Calculated properties

## monoclinic hafnium oxide (P21/c, monoclinic), complex of Mg substituting for Hf and C substituting for O, charge 0, spin 1, on the O site with 3 Hf at a mean 2.08 Å, about C1 symmetry, nucleus: Hf with 6 O at 2.09 to 2.18 Å and 1 C at 2.34 Å, 2.34 Å from the atom with the most spin
r²SCAN on HSE06 geometries results
remark: the ground state is unsure
local spin population from Voronoi analysis: 0.080 electrons

## monoclinic gallium oxide, complex of Zn substituting for Ga and In substituting for Ga, charge 0, spin 1/2, on the Ga site with 4 O at a mean 1.84 Å and the Ga site with 6 O at a mean 2.00 Å, about Cs symmetry, nucleus: Ga with 6 O at 1.88 to 2.10 Å, 4.35 Å from the atom with the most spin, mean of 2 alike
r²SCAN on HSE06 geometries results
local spin population from Voronoi analysis: 0.000 electrons